crystal & space group & method & result \\
\hline
MnFe4Se4 & P-43m & r²SCAN & average volume per atom 20.6 A^3/atom \\
CaHg2I2 & P-3m1 & DD-RSH-CAM with spin-orbit coupling & calculated band gap 2.29 eV \\
strontium bismuth nitride (Sr3BiN) & No. 221 & r²SCAN & elastic shear modulus 40 GPa; Young's modulus (Y) 94 GPa \\
B2 iron rhodium & No. 221 & r²SCAN & heat of formation -0.23 eV atom⁻¹ \\